orthorhombic TaNb3AsBi3 [Pmm2], -1.2% uniaxial strain parallel to [010]; r2SCAN meta-GGA; lowest optical phonon at the zone centre (negative if imaginary): 41.44 cm⁻¹
ZrTaRh2 [P4/mmm]; rev-vdW-DF2; lowest optical phonon at the zone centre (negative if imaginary): 97.09 cm⁻¹
rhombohedral GaInSc3N5 [R3m]; r2SCAN meta-GGA; lowest optical phonon at the zone centre (negative if imaginary): 84.87 cm⁻¹; lattice thermal conductivity across the c axis at 300 K: 8.304 W/(m K)
hexagonal YSH [P6_3/mmc], +1% (11-20) biaxial strain; HSE06 hybrid DFT; lowest optical phonon at the zone centre (negative if imaginary): 121.2 cm⁻¹
triclinic SnZnCu2S3Se [P1], +2% uniaxial strain parallel to [010]; PET-OMAD-S+D3(BJ) (machine-learned potential); lowest optical phonon at the zone centre (negative if imaginary): 61.82 cm⁻¹
Si [Ia-3], -1.5% uniaxial strain along [001]; modified Tersoff (force field); lowest optical phonon at the zone centre (negative if imaginary): 106.5 cm⁻¹
cubic SnK2H6 [Fm-3m]; r2SCAN meta-GGA; lowest optical phonon at the zone centre (negative if imaginary): 110.6 cm⁻¹
LuScTe2BrCl [Pmm2], -1.5% biaxial strain in the (001) plane; HSE06+D3; lowest optical phonon at the zone centre (negative if imaginary): 45.14 cm⁻¹